Crystal, Symmetry, lab value, Theory, Result
rhombohedral ZnTe, "R3m, #160", "ZnTe (ZnS type, F-43m): cohesive energy 109 kcal/mol, or 2.36 eV per atom (atomization enthalpy at 298 K, thermochemical cycle); ZnTe (zincblende, F-43m): density 5.72 g/cm³ (300 K)", r2SCAN, mass per unit volume 5.61 g/cm3; ΔE vs. competing phases -398 meV per atom; cohesive energy of the solid 2.44 eV/atom
tetragonal LaRh2Si2, "I4/mmm, #139", -, r2SCAN+rVV10, mass per unit volume 7.63 g/cm3; cohesive energy of the solid 6.23 eV/atom; total density of states (TDOS) at E_F 0.513 per eV per atom
monoclinic Cs2TeCl, "C2/m, #12", -, r2SCAN+rVV10, mass per unit volume 3.80 g/cm3; ΔE vs. competing phases 94 meV per atom; cohesive energy of the solid 2.97 eV/atom
tetragonal TiGaAl2, "I4/mmm, #139", -, r2SCAN, mass per unit volume 4.56 g/cm3; ΔE vs. competing phases -2 meV per atom; cohesive energy of the solid 4.12 eV/atom; total density of states (TDOS) at E_F 0.36 per eV per atom
monoclinic NaAsS2, "Cc, #9", "NaAsS2 (monoclinic, P21/c): density 2.86 g/cm³ (directly measured density)", r2SCAN, mass per unit volume 2.83 g/cm3; ΔE vs. competing phases -42 meV per atom; cohesive energy of the solid 3.18 eV/atom
tetragonal K2AgTaO4, "P4/mmm, #123", -, r2SCAN, mass per unit volume 5.60 g/cm3; cohesive energy of the solid 5.14 eV/atom
orthorhombic YMgCdIn, "Pmmm, #47", -, r2SCAN, mass per unit volume 5.89 g/cm3; ΔE vs. competing phases 34 meV per atom; cohesive energy of the solid 2.73 eV/atom; total density of states (TDOS) at E_F 0.44 per eV per atom
AgBiSbAs5P8, Pnma, -, r2SCAN, mass per unit volume 4.10 g/cm3; ΔE vs. competing phases 21 meV per atom; cohesive energy of the solid 3.08 eV/atom